Calculated properties

MgCdZn₂O₄ (space group Cm) by PBE → formation energy per atom -1.6 eV/atom
In₃GaAlP₅ (space group R3m), point defect Pb_In (site 3 of 3), dopant: Pb, 11.1% by PBEsol (remark: doubtful) → M_tot per cell 0.088 Bohr magnetons, largest atomic spin magnetic moment 0.010 Bohr magnetons
Na₄ClF₃ (space group Pm3̄m) by r²SCANh → theoretical bandgap energy 7.2 eV
K₂Zn₆O₇ (space group P4₂/mnm), (110)-oriented surface, 7.7 Å thick by PBEsol+D3 → WF 3.1 eV
K₂PdAs₂ (space group Cmcm), (100)-oriented surface, 13.2 Å thick by r²SCAN (remark: doubtful: it includes the strain energy of another functional's geometry) → surface energy per unit area 0.3 J/m2
TiNiCuZn (space group P4mm), point defect Fe_Ni, dopant: Fe, 25% by PBE → DOS within ~0.4 eV of E_F 0.750 states/eV per atom
HfTa₂Si₆ (space group C222), (001)-oriented surface, 19.9 Å thick by PET-MAD-S 1.6 (machine-learned potential) → surface energy per unit area 2.3 J/m2
Ga₃Te₄ (space group I4₁/amd), point defect Sn_Ga (6-fold site), 1-in-12 replacement by PBEsol → DOS within ~0.4 eV of E_F 0.328 states/eV per atom